Computed values

intermetallic LaIr3Pt2 (P6/mmm), Ba_La defect, 1 in 6; BEEF-vdW (remark: doubtful: it includes the strain energy of another functional's geometry); substitution energy 2.12 eV
InVO4-V, Pb_In defect, 1 in 4; HSE06 hybrid DFT (remark: doubtful: it includes the strain energy of another functional's geometry); substitution energy 2.50 eV
NbRu2Ni (P4/mmm), Hf substituting for Nb, 1 in 8; r2SCAN+SOC (remark: doubtful: it includes the strain energy of another functional's geometry); substitution energy -0.36 eV
Fr2AgInCl6 (Fm-3m), Br substituting for Cl, 1 in 24; PET-MAD-S 1.6 (machine-learned potential); substitution energy 0.40 eV
hexagonal Mn3Sn (P6_3/mmc), Ge_Sn defect, 1 in 6; r2SCAN meta-GGA; substitution energy 0.04 eV
intermetallic MnFe5Co6 (C2/m), Cu_Co defect (next to 6 Fe and 2 Mn), 1 in 12; PET-OMat-S (machine-learned potential); substitution energy 0.69 eV
fluorite-type PtSn2 (Fm-3m), Ru_Pt defect, 1 in 8; r2SCAN+SOC (remark: doubtful); substitution energy 0.61 eV
calcium zinc silicide CaZn2Si2 (I4/mmm), As_Si defect, 1 in 10; BEEF-vdW (remark: doubtful: it includes the strain energy of another functional's geometry); substitution energy 0.00 eV
Cd7ZnS5Se3 (P3m1), P substituting for Se (site 1 of 3), 1 in 9; r2SCAN meta-GGA; substitution energy 2.17 eV
intermetallic RuCoCuAl (F-43m), Ni_Ru defect, 1 in 8; r2SCAN meta-GGA (remark: doubtful: it includes the strain energy of another functional's geometry); substitution energy -0.64 eV
hafnium zirconium titanium nitride HfZr4TiN6 (P3m1), Se_N defect (site 1 of 6), 1 in 18; r2SCAN meta-GGA (remark: doubtful); substitution energy 3.47 eV
scandium silicide Sc5Si3 (P6_3/mcm), In_Si defect, 1 in 12; DFT (PBEsol); substitution energy 1.39 eV
stannite Cu2HgSnSe4 (I-42m), Hf_Cu defect, 1 in 8; HSE06 hybrid DFT (remark: doubtful: it includes the strain energy of another functional's geometry); substitution energy 0.35 eV
Y2Zn2In (P4/mbm), La substituting for Y, 1 in 12; HSE06 hybrid DFT; substitution energy 0.31 eV
tin germanide SnGe11 (P1), As_Ge defect (site 9 of 11), 1 in 33; r2SCAN meta-GGA; substitution energy 0.62 eV
indium sulfide InS (Pnnm), Zn_S defect, 1 in 16; HSE06 hybrid DFT (remark: doubtful: it includes the strain energy of another functional's geometry); substitution energy 4.61 eV
A15 Nb3Te, B_Te defect, 1 in 8; rev-vdW-DF2 (remark: doubtful: it includes the strain energy of another functional's geometry); substitution energy 0.94 eV
intermetallic Y3Ag2Al (P4/mmm), Pb_Ag defect, 1 in 8; r2SCAN-L (remark: doubtful: it includes the strain energy of another functional's geometry); substitution energy -0.39 eV
niobium silicide Nb10Si7 (P-31m), Ga_Si defect (6-fold site), 1 in 14; r2SCAN+SOC; substitution energy 0.84 eV
In4GaAl3N8 (P3m1), B substituting for Al (site 3 of 3), 1 in 9; HSE06 hybrid DFT (remark: doubtful: it includes the strain energy of another functional's geometry); substitution energy 3.55 eV
Sc2SbS (R-3m), Se_S defect, 1 in 7; r2SCAN meta-GGA; substitution energy 0.47 eV
Hf10VSnSb4 (C2), W substituting for Hf (6-fold site), 1 in 20; PET-MAD-S 1.6 (machine-learned potential); substitution energy 1.26 eV
intermetallic PtPd9Sn2 (P4/mmm), Cd_Sn defect, 1 in 4; r2SCAN meta-GGA; substitution energy 0.62 eV
ordered Cd0.75Zn0.25Se0.5Te0.5 (Pmm2), Ga_Cd defect (site 1 of 3), 1 in 12; HSE06 hybrid DFT; substitution energy 1.23 eV
Li4SeO5 (C2/c), Nb_Se defect, 1 in 4; HSE06 hybrid DFT (remark: doubtful: it includes the strain energy of another functional's geometry); substitution energy -4.86 eV
ZrTaCSn (P-3m1), N_C defect (next to 6 Zr), 1 in 8; MACE-MPA-0 (machine-learned potential); substitution energy -1.40 eV
2H-WSe2, Ni_W defect, 1 in 18; rVV10 (remark: doubtful); substitution energy 3.19 eV
Ta2GaC MAX phase (P6_3/mmc), Pb_Ta defect, 1 in 16; OFR2 (remark: doubtful: it includes the strain energy of another functional's geometry); substitution energy 4.96 eV
intermetallic Ba2Pt5Ga4 (Fmmm), Zn_Ga defect, 1 in 12; DFT (PBEsol); substitution energy 0.37 eV
BaCa3Pd8 (P3m1), La substituting for Ca (next to 4 Ca and 12 Pd), 1 in 9; OFR2 (remark: doubtful: it includes the strain energy of another functional's geometry); substitution energy -0.49 eV
intermetallic Ag4Cu5 (Cm), Co_Cu defect (site 2 of 5), 1 in 20; DFT-LDA (remark: doubtful: it includes the strain energy of another functional's geometry); substitution energy 0.99 eV
Ba3Pt4Sn4 (I-42m), La substituting for Ba, 1 in 9; r2SCAN+SOC (remark: doubtful: it includes the strain energy of another functional's geometry); substitution energy -0.35 eV